1. alpha-NaS, (10-10) facet, thickness t = 17.7 Å: PBE theoretical direct band gap 1.130 eV
2. MgIn2, (010) surface slab, t_film ≈ 9 Å, surface ∥ parent {001}_tet: r2SCAN workfunction 4.0 eV